formula & case & functional & remark & result \\
\hline
gas-phase reaction AlBr3(OH2) → AlBr3 + H2O & - & ωB97M-V//PBE0-D3(BJ) & this method missed its lab check & bond strength as the dissociation enthalpy at T = 298 K 106.4 kJ/mol; Gibbs free energy of reaction at 298 K and 1 bar 68 kJ/mol; Gibbs free energy of reaction at 500 K and 1 bar 42 kJ/mol; Gibbs free energy of reaction at 700 K and 1 bar 16 kJ/mol \\
gas-phase reaction TaCl4(hmds) → TaCl4 + hmds & hmds: bis(trimethylsilyl)amido & CCSD(T)//PBE0-D3(BJ) & not checked against measurements & bond strength as the dissociation enthalpy at T = 298 K 385.7 kJ/mol \\
gas-phase reaction GeCl2(OH)2 → GeCl(OH)2 + Cl & - & ωB97M(2)//PBE0-D3(BJ) & - & bond strength as the dissociation enthalpy at T = 298 K 391.9 kJ/mol \\
gas-phase reaction Zr(NMe2)3(OEt) → Zr(NMe2)2(OEt) + NMe2 & - & CCSD(T)//PBE0-D3(BJ) & not checked against measurements & bond strength as the dissociation enthalpy at T = 298 K 368.5 kJ/mol \\